First-principles data

Crystal, Symmetry, System, Method, Remark, Result, experiment
SrRhPF, P4/nmm, "substitutional Ir impurity at the Rh site (IrRh), 1/8 substitution", r2SCAN meta-GGA, doubtful, substitution energy E_sub 0.31 eV, -
TaMoW2B2, Cmmm, -, HSE06 hybrid DFT, doubtful: it includes the strain energy of another functional's geometry, mixing energy relative to TaWB and MoWB in the P4/mbm structure -10.90 meV per atom, -
Rh2Zn4GeSi, P-6m2, -, PET-OMat-S (machine-learned potential), without LO-TO splitting, highest optical phonon frequency at Γ 330 cm⁻¹, -
(111)-oriented K2PtCl6-type Rb2HfCl6 surface, -, 5.8-Å-thick slab, r2SCAN meta-GGA, -, surface energy σ 0.08 J/m^2, -
Nowotny–Juza LiZnAs, -, "neutral As vacancy defect (VAs), 48 atoms per supercell", r2SCAN meta-GGA, doubtful, total spin moment per cell 0.333 μB; max. atomic spin moment ms 0.018 μB, -
Ta2W3Al6, Amm2, -, revTPSS, doubtful: it includes the strain energy of another functional's geometry, mixing energy relative to Ta5Al6 and W5Al6 in the Cmmm structure -1.120 meV per atom, -
Sc3CoCu2, P4/mmm, "substitutional Ta impurity at the Sc site (TaSc) (14-fold site), 1/12 substitution", HSE06 hybrid DFT, -, density of electronic states g(E) within roughly 0.4 eV on either side of the Fermi level 0.518 states/eV per atom; spin polarization P close to the Fermi level 7.33 %; total spin moment per cell 3.255 μB; max. atomic spin moment ms 1.704 μB, -
MgCdZnTe3, Imm2, -, PET-OMat-S (machine-learned potential), -, lowest optical phonon frequency at Γ (imaginary shown as negative) 38.39 cm⁻¹, -
Fe3O4, I41/amd, -, mBEEF, -, density of electronic states g(E) within roughly 0.4 eV on either side of the Fermi level 0.501 states/eV per atom; spin polarization P close to the Fermi level -99.93 %; max. atomic spin moment ms 4.048 μB, "Fe3O4 (Fd-3m): ordered moment = 3.7 μB (powder, for Fe, 298 K, B (octahedral) site, room temperature uncertain)"
TaMo2Se3S3, Cm, -, OFR2, -, density of electronic states g(E) within roughly 0.4 eV on either side of the Fermi level 0.333 states/eV per atom, -
(010)-oriented In4GaAs4Sb surface, Cm, 8.6-Å-thick slab, DFT-LDA, -, CBM depth below vacuum 4.06 eV, -
delafossite LaCuO2, R-3m, "As substituting for Cu, 1 in 8", r2SCAN+D4, "doubtful: differences from other cells or methods may come from unequal k-meshes, smearings or other settings", max. atomic spin moment ms 0.440 μB, -
Pb3TeSeBr2, P-1, -, GGA-PBEsol, -, volume per atom 34.8 Å³ per atom, -
(11-20)-oriented ScAuSi surface, P-6m2, 8.4-Å-thick slab, GGA-PBEsol, -, computed band-gap energy 0.00 eV, -
(101)-oriented Ca3W2N6 surface, I4/mmm, 11.4-Å-thick slab, HSE06 hybrid DFT, -, computed Eg^dir 1.298 eV, -
(110)-oriented WPt5Zn4 surface, P4/mmm, 3.9-Å-thick slab, r2SCAN+rVV10, -, surface energy σ 2.30 J/m^2, -
delafossite CuAlO2, R-3m, "substitutional Re impurity at the Cu site (ReCu), 1/16 substitution", optB88-vdW, doubtful: it includes the strain energy of another functional's geometry, substitution energy E_sub 3.52 eV, -
Ca6La3Al2GaN3, C2/m, -, SG4, doubtful: it includes the strain energy of another functional's geometry, mixing energy relative to Ca2LaAlN and Ca2LaGaN in the P4/mmm structure 0.398 meV per atom, -
NiGaSn, F-43m, "neutral O interstitial (O_i), 24 atoms per supercell", r2SCAN meta-GGA, -, density of electronic states g(E) within roughly 0.4 eV on either side of the Fermi level 0.392 states/eV per atom, -
Mg2SiO4, Fd-3m, "Sn substituting for Mg, 1 in 16", HISS, -, computed maximum bandgap in the neighbourhood of the Fermi energy 3.621 eV; computed HOMO-LUMO gap 3.446 eV, "undoped Mg2SiO4 (forsterite, Pnma): band gap = 8.7 eV (300 K, normal-incidence specular reflectance)"
Hf2GeSiO8, C2, "neutral O vacancy defect (VO) (next to 1 Si), 24-site supercell, all Δμ = 0 relative to the elemental phases", r2SCAN meta-GGA, -, formation energy E_f 6.42 eV, -
(11-20)-oriented RuIr3 surface, R-3m, 12.1-Å-thick slab, GGA-PBEsol, -, surface energy σ 3.37 J/m^2, -
Y5AgCu2, I4/mcm, "neutral Y vacancy defect (VY) (12-fold site), 32 atoms per supercell", HSE06 hybrid DFT, -, density of electronic states g(E) within roughly 0.4 eV on either side of the Fermi level 0.939 states/eV per atom, -
Na2ZrGe2SO6, P1, dopants on nearby sites, rev-vdW-DF2, doubtful: it includes the strain energy of another functional's geometry, binding energy Eb of the defect pair (negative for attraction) 0.218 eV, -